formula, system, method, remark, ΔE_B(Hf 4f7/2) relative to the substrate line [eV], initial-state Hf 4f7/2 chemical shift referenced to the substrate signal [eV], relaxation contribution to the Hf 4f7/2 chemical shift with respect to the substrate peak [eV]
hydroxylated m-HfO₂(1̄11) with terminal and bridging OH coverages of 2.3 and 2.3 nm⁻², "Hf atom (in C13H17HfO; bonded to O and 10 C, and to O of the surface) of the adsorbed product of the step O-H* + Hf(MeCp)2Me(OMe) → O-Hf(MeCp)2(OMe)* + CH4, areal coverage of 0.76 per square nanometer", r²SCAN ΔSCF on r²SCAN+rVV10 geometries, "its lab check passed, but had no case like this; the product may have lower forms; less sure for a transition metal in a compound", 0.09, 0.25, -0.16